Simulation summary

Formula	Case	Functional	Remark	Result
reaction Cu(dmap)2* → Cu(CH3N(CH3)CH2CH(CH2)O)(dmap)* + H* on Al-terminated θ-CuAl2(001) precovered with 5.5 CH3 per nm²	1.83 nm² cell, dmap: 1-dimethylamino-2-propoxide	harmonic transition-state theory on optB88-vdW//rev-vdW-DF2	the same calculation in rev-vdW-DF2 missed its lab check on clean surfaces' barriers; the surface itself rearranges; the layer rearranges into a higher form than its reference, and a lower one may exist; may be too fast, as any rise to the separated fragments isn't counted	log10 of the forward rate constant in s⁻¹ (200 °C) -3.5; log10 of the forward rate constant in s⁻¹ (300 °C) -0.6; log10 of the forward rate constant in s⁻¹ (400 °C) 1.4; log10 of the reaction probability per collision from the gas (300 °C, if the layer doesn't block it) 0.0
the reaction NH3* + Cl* → NH2* + HCl* on Ir(111)	-	harmonic transition-state theory on r2SCAN+rVV10//rev-vdW-DF2	the same calculation in rev-vdW-DF2 missed its lab check on barriers	log10 of the forward rate constant in s⁻¹ (200 °C, per site at unit coverages) -7.3; log10 of the forward rate constant in s⁻¹ (300 °C, per site at unit coverages) -3.9; log10 of the forward rate constant in s⁻¹ (400 °C, per site at unit coverages) -1.5; log10 of the backward rate constant in s⁻¹ (300 °C, per site at unit coverages) 8.5
the reaction cyclo[CCHCHCHCHCH]* → cyclo[CCCHCHCHCH]* + H* on Mo/Si-terminated tetragonal MoSi2(110)	-	harmonic transition-state theory on rev-vdW-DF2	this method missed its lab check on barriers	log10 of the forward rate constant in s⁻¹ (200 °C) 10.5; log10 of the forward rate constant in s⁻¹ (300 °C) 11.0; log10 of the forward rate constant in s⁻¹ (400 °C) 11.4; log10 of the backward rate constant in s⁻¹ (300 °C, per site at unit coverages) 7.9
elementary step CH2CH* + * → C2H2* + H* on Rh(111)	-	harmonic transition-state theory on optB88-vdW//rev-vdW-DF2	the same calculation in rev-vdW-DF2 missed its lab check on barriers	log10 of the forward rate constant in s⁻¹ (200 °C) 10.8; log10 of the forward rate constant in s⁻¹ (300 °C) 11.2; log10 of the forward rate constant in s⁻¹ (400 °C) 11.5; log10 of the backward rate constant in s⁻¹ (300 °C, per site at unit coverages) 7.3